First-principles data

Cs4GeP4Se12 [Pca21, no. 29], based on the r²SCAN-rVV10 crystal structure by CAM-B3LYP -> calculated band gap 4.70 eV [expt.: Cs4GeP4Se12 (orthorhombic): band gap = 2.0 eV]
MgO [Fm-3m], on the r2SCAN structure by HSE -> calculated band gap 6.54 eV [expt.: band gap = 7.8 eV (magnesia)]